Simulation summary

| crystal | symmetry | method | remark | net magnetic moment [μB per atom] |
|---|---|---|---|---|
| PmMg3Bi3 | P6_3/mmc | r²SCAN | 4f moments left out | 0.00 |
| ZnMn2O3 | Imm2 | r²SCAN | - | 0.00 |
| CsAlVF6 | F-43m | r²SCAN | - | 0.33 |
| TlSbSe2 | P2_1/m | r2SCAN+rVV10 | - | 0.00 |
| ordered Cs0.5Rb0.5Au | P6_3/mmc | PBE | - | 0.00 |
| CePoO4 | P4/mmm | r²SCAN | - | 0.00 |
| lead bromochloride (PbBrCl) | P-62m | r2SCAN+rVV10 | - | 0.00 |
| KNiFeF6 | P42/mmc | r2SCAN+U | - | 0.00 |
| Tm2Ir3Cu | R-3m | PBEsol | 4f moments left out | 0.00 |
| Gd2PdPt3Ge4 | P-4m2 | r²SCAN | - | 0.00 |
| V2(BO3)(CO3) | R32 | PBE | - | 0.50 |
| NaGeO2F | Pna2_1 | r²SCAN | - | 0.00 |
| K3Bi2O2F5 | I4/mmm | r²SCAN | - | 0.00 |
| norsethite-type barium manganese carbonate | R-3m | r²SCAN | - | 0.00 |
| CeCd2F8 | I-42m | r²SCAN | - | 0.00 |
| wolframite-type GaTaO4 | P2/c | PBE | - | 0.00 |